Computed values

[r2SCAN+D3(BJ)] Sc2Ga2InN5 in Immm (remark: doubtful): hole conductivity effective mass (directional harmonic mean) = 0.487 m₀
[DFT-HSE06] ordered CaAl1.5In0.5O4 in Pm, monoclinic (remark: doubtful): hole conductivity effective mass (directional harmonic mean) = 1.385 m₀
[DFT-PBEsol] Al4In2P5As in P3m1, trigonal: hole conductivity effective mass (directional harmonic mean) = 0.311 m₀, Hill shear modulus = 39.03 GPa, Hill Young's modulus EH = 100.1 GPa, stiffness matrix element C11 = 136.1 GPa, stiffness matrix element C12 = 50.64 GPa
[SOGGA11] TaTl3Te4 in I-43m, cubic: hole conductivity effective mass (directional harmonic mean) = 1.912 m₀
[DFT-PBEsol] TiZnTeO6 in P312, trigonal (remark: doubtful): hole conductivity effective mass (directional harmonic mean) = 2.630 m₀
[DFT-PBEsol] chalcopyrite CdSiSb2 (remark: doubtful: the gap is so narrow that the bands may be inverted): hole conductivity effective mass (directional harmonic mean) = 0.045 m₀
[optB86b-vdW] In2SSe2 in I41md, tetragonal: hole conductivity effective mass (directional harmonic mean) = 0.463 m₀
[DFT-PBEsol] TlHBr2 in I4/mcm, tetragonal: hole conductivity effective mass (directional harmonic mean) = 0.514 m₀, Hill shear modulus = 7.13 GPa, Hill Young's modulus EH = 18.89 GPa, stiffness matrix element C11 = 30.96 GPa, stiffness matrix element C12 = 18.79 GPa, stiffness matrix element C13 = 13.64 GPa
[LDA (VWN)] ordered NaBa0.5Sr0.5As in P-4m2, tetragonal: hole conductivity effective mass (directional harmonic mean) = 1.081 m₀
[SCAN+rVV10] ordered ZrTa0.5Nb2.5Se6 in P1, triclinic (remark: doubtful): hole conductivity effective mass (directional harmonic mean) = 3.903 m₀
[DFT-r2SCAN] Al2CO (aluminium monoxycarbide) in R-3m, rhombohedral: hole conductivity effective mass (directional harmonic mean) = 0.619 m₀
[DFT-r2SCAN] InGa2P2As in I-4m2: hole conductivity effective mass (directional harmonic mean) = 0.174 m₀